| Formula | Case | Method | Remark | Energy of the transition state less that on the clean surface, both relative to the gas [eV] |
|---|---|---|---|---|
| the reaction Ru(hfac)2(CO)2* → Ru(CF3C(O)CC(CF3)O)(hfac)(CO)2* + H* on Ru(0001) precovered with 12.6 Si per nm² | 1.59 nm² cell, hfac: hexafluoroacetylacetonate | optB88-vdW//rev-vdW-DF2 | the same calculation in rev-vdW-DF2 missed its lab check on clean surfaces' barriers; the layer has a lower arrangement that the search missed; the layer rearranges into a lower form than its reference; the search may have missed a lower arrangement of the layer; the clean surface was searched harder than the layer | 1.52 |
| CH<sub>3</sub>OH* → CH<sub>3</sub>* + OH* over Mo(321) precovered with acetylacetonate at 1.8 nm⁻² | 1.67 nm² cell, acac: acetylacetonate | RPBE//rev-vdW-DF2 | the layer has a lower arrangement that the search missed; the program warned about an electronic state; the clean surface's cell may differ in width | 0.12 |